Simulation summary

Calculations on layered hexagonal (held flat) Al$_{0.67}$Sc$_{0.33}$N with O on 12.5% of anion sites and compensating vacancies on 4.17% of cation sites (σ = 0, single SQS configuration, Al$_{30}$Sc$_{16}$N$_{42}$O$_{6}$) with r²SCAN+rVV10 (remark: not checked against measurements) yield a total energy difference with respect to the wurtzite phase of 81.4 meV per formula unit.

Calculations on Ga$_{0.75}$Sc$_{0.25}$N, layered hexagonal, buckling suppressed by constraint, B dopant on 12.5% of cation sites (σ = 0, single SQS configuration, Ga$_{30}$Sc$_{12}$B$_{6}$N$_{48}$) with r²SCAN (remark: not checked against measurements) yield a total energy difference with respect to the wurtzite phase of 255.5 meV per formula unit.

Calculations on rock salt-type GaN:Lu (4.17% of cations) (σ = 0, single SQS configuration, Ga$_{46}$Lu$_{2}$N$_{48}$) with HSE06 on r²SCAN+rVV10 geometries (remark: the same calculation in r2SCAN+rVV10 missed its lab check) yield a total energy difference with respect to the wurtzite phase of 883.7 meV per formula unit.

Calculations on rock salt GaN with Hf on 12.5% of the cation sites and compensating vacancies on 4.17% of the cation sites (stress-free, one quasi-random Ga40Hf6N48 cell) with DFT-LDA (remark: the same calculation in r2SCAN+rVV10 missed its lab check) yield a total energy difference with respect to the wurtzite phase of 556.1 meV per formula unit.

Calculations on nonpolar layered hexagonal GaN in which the layers are held flat and scandium substitutes for 33.3% of the cations by filling neighboring basal layers in sequence (fully relaxed Ga$_{32}$Sc$_{16}$N$_{48}$ supercell) with HSE06 on r²SCAN+rVV10 geometries (remark: not checked against measurements) yield a total energy difference with respect to the wurtzite phase of 236.1 meV per formula unit.

Calculations on Al$_{0.67}$Sc$_{0.33}$N with 18.8% cation-site Hf doping compensated by 6.25% cation-site vacancies in the layered-hexagonal (h-BN-type) phase, layers held planar (σ = 0, single SQS configuration, Al$_{20}$Sc$_{16}$Hf$_{9}$N$_{48}$) with r²SCAN+rVV10 (remark: not checked against measurements) yield a total energy difference with respect to the wurtzite phase of 14.8 meV per formula unit.

Calculations on zinc blende GaN doped with 25% Er on the cation sites (σ = 0, single SQS configuration, Ga$_{36}$Er$_{12}$N$_{48}$) with HSE06 on r²SCAN+rVV10 geometries (remark: not checked against measurements) yield a total energy difference with respect to the wurtzite phase of 77.8 meV per formula unit.

With r²SCAN+rVV10, we obtain for zinc blende Ga0.75Sc0.25N with La on 4.17% of the cation sites (stress-free, one quasi-random Ga34Sc12La2N48 cell) (remark: not checked against measurements) a total energy difference with respect to the wurtzite phase of 65.2 meV per formula unit.

Calculations on AlN, layered hexagonal, buckling suppressed by constraint, Nd dopant on 16.7% of cation sites (σ = 0, single SQS configuration, Al$_{40}$Nd$_{8}$N$_{48}$) with HSE06 on r²SCAN+rVV10 geometries (remark: not checked against measurements) yield a total energy difference with respect to the wurtzite phase of 291.9 meV per formula unit.

Calculations on layered hexagonal (held flat) Al0.83Sc0.17N with La on 8.33% of the cation sites (stress-free, one quasi-random Al36Sc8La4N48 cell) with HSE06 on r²SCAN+rVV10 geometries (remark: not checked against measurements) yield a total energy difference with respect to the wurtzite phase of 205.1 meV per formula unit.

Calculations on zinc blende Al0.67Sc0.33N with Mg on 2.08% of the cation sites and Hf on 2.08% of the cation sites (stress-free, one quasi-random Al30Sc16HfMgN48 cell) with DFT-LDA (remark: not checked against measurements) yield a total energy difference with respect to the wurtzite phase of 117.4 meV per formula unit.

With GGA-PBEsol, we obtain for zinc blende AlN with Hf on 8.33% of the cation sites and C on 8.33% of the anion sites (stress-free, one quasi-random Al44Hf4C4N44 cell) (remark: not checked against measurements) a total energy difference with respect to the wurtzite phase of 70.8 meV per formula unit.